Within GLLB-SC, SnGeSSe [Pmc2_1] is found to have a hole mass (harmonic mean over directions) of 0.281 m_e.

Within PBEsol, MgZn3O4 [Amm2] is found to have a hole mass (harmonic mean over directions) of 0.625 m_e.